At the DFT (r2SCAN) level, Cu4Au5In (space group P4/mmm) shows a reflectance (450 nm) of 54 %, a reflectance (550 nm) of 67 %, a reflectance (633 nm) of 79 % and a reflectance (650 nm) of 81 %.

According to hybrid DFT (HSE06), Br6Rb3Sn (space group R-3, No. 148) has a calculated least direct gap of 1.27 eV, a calculated band gap with spin-orbit coupling of 1.05 eV and a calculated least direct gap with spin-orbit coupling of 1.26 eV.

At the DFT (r2SCAN) level, Ag3Ga2Sr2 (space group Cmcm, No. 63) (remark: metallic, and in good metals electrons carry most of the heat) shows a bulk over shear modulus of 2.62, a longitudinal sound speed of 3.42 km/s, a transverse sound speed of 1.72 km/s, a mean sound speed of 1.93 km/s, a Debye temperature of 199 K and a minimum lattice thermal conductivity of 0.46 W/(m K).

At the r2SCAN+rVV10 shifted to the HSE06 gap level, C8H12Cl2CuN6 (space group P21/c, No. 14) shows a refractive index at 589 nm (perpendicular to the ab plane) of 1.58, a refractive index at 589 nm (along b) of 1.69 and a refractive index at 589 nm (along a) of 1.75.